First-principles data

In the lab, unstrained TiIr (phase not stated) shows a band gap of 0 eV (a metal, no gap).
Q: What does HSE12s+SOC give for L10 TiIr (+3.6% shear strain between [001] and [100])?
A: The calculated band gap is 0.00 eV.

Q: What does revTPSS give for Hf₄RuAg₃ intermetallic (P4/mmm)?
A: The calculated band gap is 0.00 eV.

Q: What does DFT-HSE06 give for the potassium iron oxide K₆Fe₂O₅ (Cm) (+0.8% uniaxial strain along [001])?
A: The calculated band gap is 2.69 eV.

Task: estimate the DFT-HSE06 result for Sr2La2NiW2O12 (R-3m) (at 20 GPa).
Answer: calculated band gap 3.68 eV

Task: estimate the DFT-PBEsol result for Al1 As2 Ga3 N2 (Pm) (on the lattice of Ga3AlN2P2).
Answer: calculated band gap 0.00 eV

As measured, TiO2 (I41/amd) has a band gap of 3.2 eV (anatase, bulk).
Task: estimate the GW (G0W0@PBE) result for anatase titanium(IV) oxide.
Answer: calculated band gap 3.58 eV

Task: estimate the DFT-HSE06 result for B2 Ca1 S4 (I4/m).
Answer: calculated band gap 3.81 eV

Task: estimate the DFT-r2SCAN result for Y₄Pt₃Ga intermetallic (Pmm2).
Answer: calculated band gap 0.00 eV

Q: What does HISS+SOC give for fluorite-type PtSn₂ (-0.75% biaxial strain in the (111) plane)?
A: The calculated band gap is 0.00 eV.

Task: estimate the DFT-HSE06 result for CeCu2Pb2 (I4/mmm).
Answer: calculated band gap 0.00 eV

Task: estimate the DSH result for the barium silver aluminum fluoride BaAgAlF₆ (P312) (at 1.5 GPa).
Answer: calculated band gap 8.56 eV

Task: estimate the DFT-HSE06 result for Cd5 Pb3 S7 Te1 (Cm).
Answer: calculated band gap 2.47 eV

Q: What does DFT-HSE06 give for TaNiAgAl intermetallic (F-43m)?
A: The calculated band gap is 0.00 eV.

Task: estimate the DFT-r2SCAN result for Ca2 Cu1 Ni3 Si1 Sn1 (P3m1).
Answer: calculated band gap 0.00 eV

Q: What does HSE06+D3 give for C₆H₁₁NSe₅ (P1) (at 8 GPa)?
A: The calculated band gap is 1.70 eV.

Q: What does HSE06+D3(BJ) give for F2 O2 Te1 (P4/mmm)?
A: The calculated band gap is 2.10 eV.

Q: What does DFT (LDA) give for NiAgPd₂In₂ intermetallic (P3m1) (on the lattice of NiAgCu2In2)?
A: The calculated band gap is 0.00 eV.

Q: What does DFT-r2SCAN give for Co₂Cu₃Au₃ intermetallic (P2/m)?
A: The calculated band gap is 0.00 eV.

Experiment gives NiLa2MnO6 (phase not stated) a band gap of 1.08 eV (direct).
Q: What does optPBE-vdW give for rhombohedral NiLa₂MnO₆?
A: The calculated band gap is 0.59 eV.

Q: What does r2SCAN+SOC give for Nb1 Se5 Te3 W3 (P3m1) (-3% uniaxial strain along [0001])?
A: The calculated band gap is 0.00 eV.

Q: What does DFT-r2SCAN give for Hf5Fe4Au (P4/mmm)?
A: The calculated band gap is 0.00 eV.

Q: What does DFT (LDA) give for the manganese iron germanide MnFeGe (Pmmn) (+1.6% biaxial strain in the (001) plane)?
A: The calculated band gap is 0.00 eV.

Task: estimate the DFT (LDA) result for the barium strontium titanium oxide Ba₅SrTi₄O₁₄ (Amm2) (at 1.5 GPa).
Answer: calculated band gap 1.86 eV

Task: estimate the HISS+SOC result for W2S3Se (R3m) (R3m order with 15% unlike pairs).
Answer: calculated band gap 1.13 eV

Q: What does DFT-PBEsol give for Al4 As4 Ga1 In1 Sb2 (C2/m)?
A: The calculated band gap is 0.00 eV.

Q: What does GAM give for the titanium scandium bromide TiScBr₆ (R-3) (on the lattice of TiGaBr6)?
A: The calculated band gap is 0.00 eV.

Q: What does TASK give for lithium rubidium molybdate (P31c) (-0.5% biaxial strain in the (0001) plane)?
A: The calculated band gap is 5.59 eV.

Task: estimate the DFT (LDA) result for Be1 Hg3 Se1 Te3 (Amm2) (at 1 GPa).
Answer: calculated band gap 0.00 eV

Task: estimate the HSE03 result for KLiMoO4 (I-4) (on the lattice of KLiCrO4).
Answer: calculated band gap 5.94 eV

Task: estimate the DFT-HSE06 result for TiTaO4 (P21/c).
Answer: calculated band gap 1.86 eV

Q: What does DFT-HSE06 give for the magnesium lead tin telluride MgPb₃SnTe₅ (R3m) (R3m order with 7% unlike pairs)?
A: The calculated band gap is 0.78 eV.

Q: What does DFT (LDA) give for the calcium copper bismuth antimonide Ca₂Cu₂BiSb (P-4m2)?
A: The calculated band gap is 0.00 eV.